Calculated properties

Compound, Space group, System, Functional, Result
CoPt8(110) slab, I4/mmm, 11.7 Å film, DFT-HSE06, N(E) within ~0.2 eV of EF 0.569 states/eV per atom; DOS spin polarization near EF -8.96 %; max. atomic spin moment ms 2.544 Bohr magnetons
Zr6AlAs2, P-62m, -, DFT-r2SCAN, lattice constant a 7.370 angstrom; unit cell dimension c 3.899 angstrom; ρ 6.556 g/cm^3; average nearest-neighbor distance 2.809 angstrom; average distance from Zr to its 11 nearest neighbors 3.088 angstrom
Sc3P2, Pnma, -, SevenNet-0 (machine-learned potential), ΔEf -1.32 eV/atom
KTaO3, Pm-3m, "As substituting for Ta, 25% As", DFT (LDA), onset energy of strong light absorption (abs. coeff. 10/μm) 3.338 eV; reflectance at 589 nm 17.25 %; RI at 589 nm 2.421; k (589 nm) 0.000; RI at 193 nm 1.181; k (193 nm) 0.713